Computed values

Compound & Space group & Case & Method & Remark & Result \\
\hline
ZnS & Cm, No. 8 & point defect Ge_S (site 4 of 5), 1 of 20 replaced & GGA-PBEsol & doubtful & energy of substitution 3.89 eV \\
Pb3CdTe4 & Cmmm & - & GGA-PBEsol & - & unit-cell parameter a 8.936 angstrom; length of lattice vector b 12.68 angstrom; c-axis length 4.482 angstrom \\
Nb₃MoN₄ & P6̄m2, No. 187 & neutral point defect v_Mo, periodic cell with 32 atoms & HSE & - & mean density of states in a window of roughly ±0.4 eV centred on EF 0.218 states/eV per atom \\
SrIrNiZn & R3m, No. 160 & neutral point defect Niᵢ, 32-atom supercell, elemental reference states & r²SCAN & - & formation energy 1.45 eV \\
Hf2S3Te & - & Sb substituting for Te in a sheet, 1 in 6 & r2SCAN+SOC & doubtful: it includes the strain energy of another functional's geometry & energy of substitution 1.68 eV \\
Mg2Zn3S3O2 & P1 & - & GGA-PBEsol & - & average volume per atom 16.3 Å3/atom \\
La4As3Se & P2/c & neutral As vacancy (site 2 of 3), 32-atom cell & GGA-PBEsol & - & mean density of states in a window of roughly ±0.4 eV centred on EF 0.407 states/eV per atom \\
Ca2LaGa6 & P6/mmm & - & GGA-PBEsol & - & frequency of the lowest Γ-point optical mode (negative values denote imaginary frequencies) 45.02 cm-1 \\
Ti₂MoBi & P4/mmm, No. 123 & point defect Mn_Ti, 1 of 16 replaced & GGA-PBEsol & - & energy of substitution 1.28 eV \\
In4Al3P6As & R3m & Sn substituting for In (site 1 of 4), 1 in 12 & r²SCAN & - & computed largest eigenvalue gap in the neighborhood of the Fermi level 1.189 eV; computed HOMO-LUMO gap 0.000 eV \\
(100)-oriented SrMg₂AuGa surface & I4mm, No. 107 & 4.4 Å thick film & HSEsol & - & workfunction 2.94 eV \\
Pb4Cd2Se5Te & P-3m1 & - & PET-OMAD-S (machine-learned potential) & - & average volume per atom 27.1 Å3/atom \\
Zr₆MnZn₅ & Immm, No. 71 & - & HSE12 & - & mean density of states in a window of roughly ±0.4 eV centred on EF 0.361 states/eV per atom \\
PtO2 & Pa-3 & - & r²SCAN & doubtful: the gap is so narrow that the bands may be crossed or inverted & computed Eg (direct) 0.433 eV \\
Ti₅InGa₂ & I4/mcm, No. 140 & neutral point defect v_Ga, periodic cell with 32 atoms & r²SCAN & - & mean density of states in a window of roughly ±0.4 eV centred on EF 1.087 states/eV per atom \\
Sc₂AlN₃ & C2/m, No. 12 & - & evGW0@r2SCAN & - & computed energy band gap 1.62 eV \\
ZrNb₂WN₄ & P3m1, No. 156 & - & PET-OMAD-S (machine-learned potential) & - & Voigt–Reuss–Hill shear modulus 151.8 GPa; aggregate Young's modulus Y (VRH) 387.8 GPa; elastic modulus C11 479.2 GPa; elastic modulus C12 198.6 GPa; elastic modulus C13 193.9 GPa; elastic modulus C33 477.9 GPa \\
ordered AgSn₀.₅Si₀.₅Te₂ & Fmm2, No. 42 & - & HSE & - & computed largest eigenvalue gap in the neighborhood of the Fermi level 0.689 eV; computed HOMO-LUMO gap 0.689 eV \\
Rb₃CoH₆ & Fm3̄m, No. 225 & neutral point defect v_Rb (12-fold site), 40-atom supercell, elemental reference states & GGA-PBEsol & - & formation energy 1.87 eV \\
Ba₂ZnSe₃ & Pnma, No. 62 & neutral point defect Seᵢ, 48-atom supercell, elemental reference states & mBEEF & doubtful: it includes the strain energy of another functional's geometry & formation energy 1.52 eV \\
ZrTaIr₂ & P4/mmm, No. 123 & - & GGA-PBEsol & - & mean density of states in a window of roughly ±0.4 eV centred on EF 0.742 states/eV per atom \\
MgAg₂GeS₄ & Pmn2₁, No. 31 & point defect Sb_Ge, 1 of 4 replaced & r2SCAN0 & doubtful & computed largest eigenvalue gap in the neighborhood of the Fermi level 1.711 eV \\
ordered SnS₀.₅Se₀.₅ & Pmc2₁, No. 26 & - & HSE06@PBE & - & computed Eg (direct) 1.377 eV \\
La5Pb3Se & P63/mcm & neutral Se interstitial, 36-atom cell & HSE & - & mean density of states in a window of roughly ±0.4 eV centred on EF 0.484 states/eV per atom \\